First-principles data

Task: estimate the RPBE//rev-vdW-DF2 result for the reaction Ir(MeCp)(cod)* → Ir(MeCp)* + cod* on Ir(211) precovered with 7.7 CO per nm² (1.82 nm² cell, cod: 1,5-cyclooctadiene) (remark: a lower path may have been missed; DFT didn't follow the whole path; the reactant is unbound in this method, so this means little).
Answer: activation energy from the adsorbed reactant 3.53 eV